{"compound": "ScCu4P2", "space_group": "P4_2/mnm", "method": "PET-OMat-S (machine-learned potential)", "bulk modulus [GPa]": 130}